pristine Ru(0001), reaction Ru(tmm)(CO)3 → C7H5O3Ru* + H* (by C-H scission; Ru(tmm)(CO)3 = tricarbonyl(trimethylenemethane)ruthenium) at a full inhibitor layer of butanethiol (bound by BuSH → C4H9S* + ½ H2; 5.7 per nm²), 1.57 nm² cell | optB88-vdW//r2SCAN+rVV10 (remark: not checked against measurements; from a constrained structure, not a true saddle; the inhibitors move aside, over an unknown barrier) | ETS − E(separated reactants) 4.56 eV | Ea from the adsorbed state 5.07 eV | shift of the transition-state energy by the inhibitor, inhibited less uninhibited surface, each at its best site 7.29 eV
amorphous HfO2 surface with an OH density of 6.7 nm⁻², reaction O-[C3H9Si]* + HfCpCl3 → O-Hf(C5H5)Cl2* + [C3H9Si]Cl (HfCpCl3 = trichloro(cyclopentadienyl)hafnium) at a full inhibitor layer of (dimethylamino)trimethylsilane (bound by SiMe3(NMe2) + H* → SiC3H9* + C2H7N; 2.5 per nm²), less one molecule per cell,, 1.19 nm² cell, gas at 10 Pa | transition-state theory on r2SCAN+rVV10 (remark: not checked against measurements; one patch of a glass that a learned potential made; with estimated vibrations) | log10 of the prefactor of the reaction from the adsorbed state in s⁻¹ at 250 °C 13.1 | log10[k(250 °C)/s⁻¹] for the adsorbed precursor state reacting -9.0
amorphous InGaZnO4 generated with a cooling rate of 3 K/ps, Zn atom (bonded to 5 O; 3.89 Å from the defect) at an O vacancy (charge +2; the missing O was bonded to 2 In, 1 Ga and 1 Zn; nearest metals Zn at 2.0 Å, In at 2.4 Å, Ga at 2.6 Å, In at 2.8 Å and Zn at 3.2 Å) | DFT-r2SCAN (remark: such values missed their lab check; a learned potential made the glass) | nuclear quadrupole coupling constant C_Q of ⁶⁷Zn -29.6 MHz | quadrupolar asymmetry 0.40
(benzene)(1,3-cyclohexadiene)ruthenium adsorbed on amorphous SiO2 with 2.1 OSiMe3 and 2.1 OH per nm², coverage 0.69 per nm², intact | r2SCAN+rVV10 (remark: one small patch, and a learned potential made the glass; the surface is metastable, as it has a lower form) | Bader charge on the adsorbate (net, positive for electron loss) 0.01 e | vacuum-level change caused by the adsorbate 0.16 eV